DFT results

Task: estimate the PET-OMat-S (machine-learned potential) result for GaB₃As₃Sb (space group Cm).
Answer: lowest optical-branch frequency at the BZ center (negative for an imaginary mode) 69.51 1/cm

Task: estimate the DFT-PBEsol result for Sr₂Y₂O₅ (space group C2/m).
Answer: lowest optical-branch frequency at the BZ center (negative for an imaginary mode) 104.8 1/cm, mean high-frequency relative permittivity 3.957 and long-wavelength index of refraction (isotropic average) 1.989

Q: What does PET-OMAD-S (machine-learned potential) give for Sn3Ge2C (space group I-4m2) (+2% uniaxial strain along [001])?
A: The lowest optical-branch frequency at the BZ center (negative for an imaginary mode) is 43.36 1/cm.

Q: What does DFT-PBEsol give for KSr₂InBr₆ (space group R3)?
A: The lowest optical-branch frequency at the BZ center (negative for an imaginary mode) is 37.99 1/cm, the mean high-frequency relative permittivity is 3.239, the long-wavelength index of refraction (isotropic average) is 1.800 and the birefringence Δn (n_e − n_o) is -0.029.

Q: What does HSEsol give for RuPt (space group P4/mmm)?
A: The lowest optical-branch frequency at the BZ center (negative for an imaginary mode) is 168.9 1/cm.

Task: estimate the DFT-PBEsol result for RuPd₂NiGe₂ (space group P4̄m2).
Answer: lowest optical-branch frequency at the BZ center (negative for an imaginary mode) 81.67 1/cm, ρ_ab (phonon-limited, 300 K) 61.29 μΩ-cm, phonon resistivity ρ_ph parallel to c at T = 300 K 87.24 μΩ-cm, total EPC strength λ 0.895 and electronic MFP λ_e (T = 300 K) 2.093 nm

Task: estimate the DFT-PBEsol result for CaRh₂GaSi (space group I4mm) (under 5 GPa pressure).
Answer: lowest optical-branch frequency at the BZ center (negative for an imaginary mode) 158.7 1/cm

Q: What does DFT-r2SCAN give for La₅Ag (space group P4/mmm) (biaxially strained by +1% in the (110) plane)?
A: The lowest optical-branch frequency at the BZ center (negative for an imaginary mode) is 36.92 1/cm.

Q: What does SG4 give for AlTaO4 (space group Cmmm)?
A: The lowest optical-branch frequency at the BZ center (negative for an imaginary mode) is 108.9 1/cm.

Q: What does DFT-PBEsol give for MgNi (space group P4/mmm)?
A: The lowest optical-branch frequency at the BZ center (negative for an imaginary mode) is 278.2 1/cm.

Q: What does DFT-PBEsol give for D022-Mn3Ga (space group I4/mmm)?
A: The lowest optical-branch frequency at the BZ center (negative for an imaginary mode) is 164.8 1/cm.

Task: estimate the Stillinger-Weber (force field) result for Zn₄SSeTe₂ (space group P3m1).
Answer: lowest optical-branch frequency at the BZ center (negative for an imaginary mode) 49.29 1/cm

Q: What does GFN1-xTB (tight binding) give for WMoS3Se (space group P3m1) (+3.6% uniaxial strain along [0001]) (remark: doubtful: it relaxed to a cell whose proportions differ from the given one's by over 8%)?
A: The lowest optical-branch frequency at the BZ center (negative for an imaginary mode) is 16.80 1/cm.

Task: estimate the PET-MAD-S 1.6 (machine-learned potential) result for In₄P₃Sb (space group Pmm2) (at the lattice parameters of In₄As₃Sb).
Answer: lowest optical-branch frequency at the BZ center (negative for an imaginary mode) 51.03 1/cm

Task: estimate the r2SCAN+rVV10 result for SnPtS₃Te (space group P3m1).
Answer: lowest optical-branch frequency at the BZ center (negative for an imaginary mode) 22.86 1/cm

Q: What does DFT-r2SCAN give for CaLa₂Zn (space group P4/mmm) (biaxially strained by +1.6% in the (100) plane)?
A: The lowest optical-branch frequency at the BZ center (negative for an imaginary mode) is 64.94 1/cm.